DFT results

Formula	System	Method	d_min(Zr_ads-Cu_surf) [Å]
ZrCl4 on clean Cu(111)	coverage 1.14 per nm², intact	rev-vdW-DF2	2.46